Simulation summary

When Sc6Co2In (Immm) is calculated with DFT (r2SCAN), the avg. Bader charge (Sc) is 1.12 e, the avg. Bader charge (Co) is -2.17 e and the avg. Bader charge (In) is -2.38 e. When chromium(VI) oxide (Ama2) is calculated with r2SCAN+rVV10, the avg. Bader charge (Cr) is 2.20 e and the avg. Bader charge (O) is -0.73 e. When FeCo2CuN (P4/mmm) is calculated with DFT (r2SCAN), the avg. Bader charge (Fe) is 0.74 e, the avg. Bader charge (Co) is 0.45 e, the avg. Bader charge (Cu) is -0.19 e and the avg. Bader charge (N) is -1.44 e. When MnTa2S5 (Cmcm) is calculated with r2SCAN+rVV10, the avg. Bader charge (Mn) is 0.87 e, the avg. Bader charge (Ta) is 1.99 e and the avg. Bader charge (S) is -0.97 e.